Calculated properties

Ag [Fm-3m], Mn substituting for Ag, 1 in 27 by DFT-LDA -> substitution energy 1.25 eV
ReHfS2Se2 [P-6m2], Br substitutional on Se, (0001) biaxial strain ε∥ = +2.4% (ordered-cell indexing), 1 of 8 sublattice sites by DFT (PBE) (remark: doubtful: it includes the strain energy of another functional's geometry) -> substitution energy -0.28 eV
Bi2AuAgSr2 (11-20) [P-6m2], thickness t = 4.9 Å by PET-OMAD-S (machine-learned potential) -> surface energy 0.62 J/m2
HgCd2Cl6, 2D sheet by HSE06@PBE -> electron affinity 4.54 eV
beta-TaNO (001), thickness t = 7.7 Å by DFT (PBE) -> calculated band gap 1.91 eV; vs experiment: bulk TaNO (P21/c): band gap 2.5 eV (approximate value)
2H-SnS2 [P-3m1], sheet, 4 layers by PBE+D3(BJ) -> mean distance to the nearest neighbour 2.584 Å, height between the outermost atoms 20.42 Å, mean spacing of the layers 5.819 Å
germanium (001) [Cmcm], 13.2-Å-thick slab passivated with hydrogen by DFT (PBE) -> ionization energy 3.83 eV
A15 vanadium-gallium, Zn substitutional on Ga, 1 out of 8 by DFT (PBE) -> lattice constant a 4.784 Å, mean distance from the doped site to its 12 nearest neighbours 2.687 Å, change in volume per atom -0.144 %
TaPbS2 [P63/mmc] by DFT-LDA (remark: doubtful) -> density of states within about 0.2 eV of the Fermi level 0.346 states/eV per atom
Ta3Ge2Si4 (001) [C222], thickness t = 19.9 Å by DFT (PBEsol) -> surface energy 2.63 J/m2
AlAg (11-20) [P-6m2], thickness t = 4.5 Å by DFT-LDA -> calculated band gap 0.00 eV
Nb2Si3C5 [Imm2], B substitutional on C (site 3 of 3), 10% B doping by r2SCAN+D3(BJ)-ATM -> density of states within about 0.4 eV of the Fermi level 0.406 states/eV per atom
Al4Se3S [P3m1], Sn substituting for Al (site 2 of 4), 1 in 16 by PET-OMat-S+D3(BJ) (machine-learned potential) -> substitution energy 1.24 eV
gallium phosphate (100) [I-4], thickness t = 9.9 Å by SevenNet-l3i5 (machine-learned potential) -> surface energy 0.84 J/m2
ordered Hf0.25Zr0.75O2 [I-42m], neutral native Zr interstitial, 24-atom simulation cell by LAK -> calculated widest gap near the Fermi level 2.237 eV, calculated gap between filled and empty levels 0.844 eV
Hf5N5O2 [C2/m] by SCAN -> density of states within about 0.4 eV of the Fermi level 0.096 states/eV per atom
Pb3Si2C3 [P3m1], 2D sheet, thickness 1 layer by WC -> density of states within about 0.2 eV of the Fermi level 0.215 states/eV per atom
MgZnCdO3 [Cm] by DFT (r2SCAN) (remark: doubtful: it includes the strain energy of another functional's geometry) -> energy of mixing from MgZn2O3 and MgCd2O3 in the Cm structure -2.362 meV/atom
MnRhP4 [P2/m], (110) surface, 9.7 Å film by PBE+rVV10L -> density of states within about 0.2 eV of the Fermi level 0.469 states/eV per atom, spin polarisation near the Fermi level -14.25 %, largest spin moment on one atom 0.688 μB
Ti2ZrSr3O9 [P-3m1], neutral Sr vacancy (site 2 of 2), 30-atom simulation cell by DFT-LDA -> mean outward shift of the defect site's first shell of neighbours 0.054 Å, largest shift of a host atom 0.115 Å
Ge2BiSbTe5 [Cm], (010) surface, 9.2 Å film by DFT (r2SCAN) (remark: doubtful: it includes the strain energy of another functional's geometry) -> surface energy 0.20 J/m2
ordered GaP0.25As0.5Sb0.25 [I-4] by DFT (PBEsol) -> lattice constant a 5.726 Å, lattice constant c 11.39 Å
ordered Ga0.625Al0.375As [P3m1] by DFT (PBE) -> lattice constant a 4.058 Å, lattice constant c 26.71 Å
ordered LiTa0.5Nb0.5O3 (11-20) [R-3], thickness t = 10.3 Å by DFT (PBEsol) -> electron affinity 3.90 eV